DFT results

PBEsol on rescaled r²SCAN geometries run on Ti5Si3 in P63/mcm, N trapped at a vacancy of Si, N next to 4 Ti, including the vacancy's formation, N taken from N2 gas, removed Si referred to the pure element (remark: not checked against measurements; a site further from the vacancy may bind it more) finished: dissolution energy neglecting zero-point vibrations = 1.07 eV, zero-point-corrected dissolution energy (zero-point term from r²SCAN) = 1.05 eV
RPBE//r²SCAN+rVV10 run on clean Si(001)-2×1, strained by +3.0% in its plane, reaction SiH2Cl2(g) → SiH2Cl* + Cl* (dissociative adsorption; the two halves go to facing atoms of two dimer rows) at whichever two nearby dimer atoms give the lowest path (bare Si and bare Si), 2.51 nm² cell (remark: r2SCAN+rVV10 missed its lab check on barriers; a bare dimer is flat rather than buckled in some state; a barrierless path may exist; on this stretched face a flat dimer may be lower) finished: back-reaction barrier (largest minimum-to-saddle climb) = 1.85 eV